crystal & space group & system & theory & remark & result \\
\hline
ferroelectric orthorhombic ZrO$_2$ & - & Y substitutional on Zr & r2SCAN with HSE06 band edges & the carriers may be the host's own; a charge may not be stable; this method missed its lab check & highest stable charge state 1 e \\
gas-phase dissociative ionization e⁻ + Mg(NMe2) → Mg⁺ + NMe2 + 2 e⁻ & - & - & CCSD(T)//ωB97X-D3(BJ) & not checked against measurements & 0 K thermochemical threshold energy 8.93 eV \\
gas-phase dissociative electron attachment e⁻ + Nb(OMe)2 → Nb(OMe)⁻ + OCH3 & - & - & B2GP-PLYP-D3(BJ)//ωB97X-D3(BJ) & not checked against measurements & 0 K thermochemical threshold energy 4.76 eV \\
LaRh$_2$Si$_2$ & I4/mmm & at the r2SCAN equilibrium geometry & HSE06 & - & G/A (ballistic) across (001) 0.549 ×10¹⁵ S/m²; G/A (ballistic) across (100) 0.336 ×10¹⁵ S/m²; G/A (ballistic) across (110) 0.325 ×10¹⁵ S/m²; G/A (ballistic) across (101) 0.384 ×10¹⁵ S/m²; G/A (ballistic) across (111) 0.356 ×10¹⁵ S/m² \\
WO(OH)Cl$_2$* → WO$_2$Cl$_2$* + H* on the Si-terminated tetragonal WSi$_2$(112) surface & - & - & RPBE//rev-vdW-DF2 & the surface itself rearranges & reaction barrier measured from the adsorbed reactant 0.71 eV \\
gas-phase reaction ZnCl(OtBu) → Zn(OtBu) + Cl & - & - & a collision-limit estimate on CCSD(T)//PBE0-D3(BJ) & not checked against measurements & upper bound on log10(k∞/s⁻¹) at 200 °C -31.7; upper bound on log10(k∞/s⁻¹) at 300 °C -23.2; upper bound on log10(k∞/s⁻¹) at 400 °C -17.3 \\
supported Pd_5 cluster on hydroxylated α-Al$_2$O$_3$(0001) at a bridging-OH density of 15.3 nm⁻² & - & most favorable adsorption geometry found, cluster unreacted with the surface & rev-vdW-DF2 & the same calculation in r2SCAN+rVV10 missed its lab check; may include a change of the surface itself & dissociation energy for loss of one atom as an isolated adatom 1.35 eV \\
CH2NH2 adsorbed on Ir(111) & - & - & rev-vdW-DF2 & - & shortest C–Ir bond length between adsorbate and surface 2.11 Å; shortest N–Ir bond length between adsorbate and surface 2.13 Å; length of the C–H bond in the adsorbed state 1.10 Å; length of the C–N bond in the adsorbed state 1.50 Å; d$_{max}$(N-H) within the adsorbate 1.03 Å \\
gas-phase ion-pair dissociation e⁻ + SO$_2$Br → SO$_2$⁺ + Br⁻ + e⁻ & - & - & PBE0-D3(BJ)//ωB97X-D3(BJ) & not checked against measurements & 0 K thermochemical threshold energy 9.27 eV \\
amorphous 1:1:2 indium-gallium-zinc oxide & - & Zn atom (bonded to 4 O; 3.37 Å from the defect) at interstitial H (charge -1; as a hydroxyl; nearest metals Ga at 2.3 Å, Zn at 2.4 Å, Zn at 2.5 Å, Zn at 2.5 Å and In at 3.1 Å) & r²SCAN & not checked against measurements; a learned potential made the glass; it may ionize in a larger cell; metals trap two of the electrons, and in HSE06 such forms are almost never as stable as charge +1; without the cell's charged background, about 0.2 eV higher per unit of positive charge; with the core hole its sign may differ & ΔE$_B$(Zn 1s, initial state) with respect to the pristine-film Zn average 0.19 eV; initial-state Zn 1s core-level binding energy shift relative to the same atom in the defect-free structure 0.00 eV \\
ThCr2Si2-type ScCo$_2$Si$_2$ & - & at the r2SCAN equilibrium geometry & PBEsol + Boltzmann transport with a constant mean free path & the same calculation in r2SCAN missed its lab check; a component's sign depends on the scattering that is assumed & ordinary Hall coefficient for B ∥ a and ω$_{cτ}$ ≪ 1 at 295 K (R$_H$ < 0 for electrons) 3.46 ×10⁻¹⁰ m³/C; low-field ordinary Hall coeff. (295 K, B ∥ c, n-type negative) -1.04 ×10⁻¹⁰ m³/C; low-field ordinary Hall constant at 295 K, averaged over field directions (positive if hole-like) 1.96 ×10⁻¹⁰ m³/C \\
aqueous-phase oxidation of Ga(OH)$_2$(H$_2$O)-SbH$_2$ (a model cluster for GaSb) with H$_2$O$_2$ at the Ga-Sb bond & - & 3 additional explicit water molecules, 1 M etchant, stepwise oxidation & LC-ωPBE-D3(BJ)/SMD//B3LYP-D4 & this method missed its lab check; the change with temperature is unreliable; B3LYP-D4 and ωB97M-V disagree, so the saddle may be misplaced; the metal has fewer neighbors than in many solids, so may react far more easily than its film; the metal may hold too few waters; ωB97M-V's barriers on metals are below measured ones & log10 of the Eyring rate constant per bond (s⁻¹) at 80 °C and 1 M etchant -8.3 \\